InAlPAs [Pmm2], -0.75% uniaxial strain along [001] / r²SCAN / energy relative to the unstrained cell: 0.285 meV/atom / uniaxial stress, positive in tension: -0.497 GPa
MoNiAl2 [Fm-3m], +1% biaxial strain in the (001) plane / HSE (remark: doubtful) / energy relative to the unstrained cell: 2.123 meV/atom
Mg3Zn2Te5 [I-4m2], +2.25% uniaxial strain along [001], other dimensions held / PET-OMAD-S (machine-learned potential) / energy relative to the unstrained cell: 2.617 meV/atom / uniaxial stress, positive in tension: 1.190 GPa
Au2ZnSiS4 [Pmn21], -2.4% biaxial strain in the (001) plane / PET-OMAD-S+D3(BJ) (machine-learned potential) / energy relative to the unstrained cell: 7.152 meV/atom / mean in-plane stress, positive in tension: -2.264 GPa
Na₂YBiTe₃Se [No. 6], biaxial ε_∥ = -1%, (010) plane / PET-MAD-S 1.6 (machine-learned potential) / energy relative to the unstrained cell: 1.296 meV/atom / mean in-plane stress, positive in tension: -0.650 GPa
Ba₂CuAuO₄ [No. 123], biaxial ε_∥ = -2%, (100) plane / SevenNet-0 (machine-learned potential) / energy relative to the unstrained cell: 6.010 meV/atom / mean in-plane stress, positive in tension: -2.719 GPa
LaLiSTe [No. 166], biaxial ε_∥ = +1.5%, (10-10) plane / r²SCAN / energy relative to the unstrained cell: 2.555 meV/atom / mean in-plane stress, positive in tension: 0.961 GPa
CsAlS₂ [No. 15], ε_[010] = +1.6%, uniaxial / rev-vdW-DF2 / energy relative to the unstrained cell: 0.488 meV/atom / uniaxial stress, positive in tension: 0.320 GPa